With r2SCAN+rVV10, we obtain for the reaction GeH4 → GeH3* + H* (with the H going to the surface's O, opening one of the surface's Si-O bonds) on methylated a-SiO₂ representing SiOCH, with surface densities of 2.8 nm⁻² for Si-CH₃ and 1.4 nm⁻² for OH (lateral cell area: 1.45 nm²) (remark: one patch of a glass that a learned potential made; the slab may have a lower form) a partial charge of the reacting O atom at the transition state from Bader analysis of -1.56 e, a partial charge of the reacting Si atom at the transition state from Bader analysis of 2.97 e, a partial charge of the reacting Ge atom at the transition state from Bader analysis of 0.61 e and a partial charge of the reacting H atom at the transition state from Bader analysis of 0.59 e.